Q: What does r2SCAN give for Ti on In's site in bixbyite In2O3 (Ia-3) (C2-symmetric In site, charge +1)?
A: The smallest eigenvalue of the on-site force-constant matrix of Ti is 18.5 eV/Å², the on-site IFC of Ti (intermediate axis) is 19.5 eV/Å² and the on-site IFC of Ti (stiffest axis) is 19.8 eV/Å².

Q: What does PBEsol give for Ti on Si's site in 4H-SiC (P63mc) (4H polytype, quasi-cubic (k) Si site, neutral) (remark: from a small supercell, whose images affect the defect strongly)?
A: The smallest eigenvalue of the on-site force-constant matrix of Ti is 20.1 eV/Å², the on-site IFC of Ti (intermediate axis) is 24.6 eV/Å² and the on-site IFC of Ti (stiffest axis) is 24.6 eV/Å².

Q: What does PBEsol give for a titanium-on-boron substitution (TiB) in cubic AsB (No. 216) (neutral, 1 unpaired electron, Ti relaxed off the site, like an interstitial beside a vacancy) (remark: its small supercell probably lowers the symmetry; rough, as its electronic state depends on the k-points; sensitive to a small gap between the defect's levels)?
A: The smallest eigenvalue of the on-site force-constant matrix of Ti is 19.4 eV/Å², the on-site IFC of Ti (intermediate axis) is 20.7 eV/Å² and the on-site IFC of Ti (stiffest axis) is 24.9 eV/Å².

Task: estimate the r2SCAN result for the titanium interstitial (Ti_i) in cubic diamond (C) (neutral).
Answer: smallest eigenvalue of the on-site force-constant matrix of Ti 54.1 eV/Å², on-site IFC of Ti (intermediate axis) 54.1 eV/Å² and on-site IFC of Ti (stiffest axis) 106 eV/Å²

Q: What does r2SCAN give for a titanium-on-gallium substitution (TiGa) in rhombohedral GaInO4Zn (No. 160) (ordered model, charge +1)?
A: The smallest eigenvalue of the on-site force-constant matrix of Ti is 20.3 eV/Å², the on-site IFC of Ti (intermediate axis) is 31.5 eV/Å² and the on-site IFC of Ti (stiffest axis) is 31.5 eV/Å².

Q: What does HSE06 give for a titanium-on-indium substitution (TiIn) in cubic AsIn (No. 216) (charge +1)?
A: The Ti self-force constant (same in all directions) is 11.1 eV/Å².

Task: estimate the r2SCAN result for the titanium interstitial (Ti_i) in diamond cubic Si (charge +1, 3 unpaired electrons).
Answer: Ti self-force constant (same in all directions) 12.1 eV/Å²

Q: What does r2SCAN give for Ti on Ge's site in diamond-cubic Ge (Fd-3m) (neutral)?
A: The Ti self-force constant (same in all directions) is 11.0 eV/Å².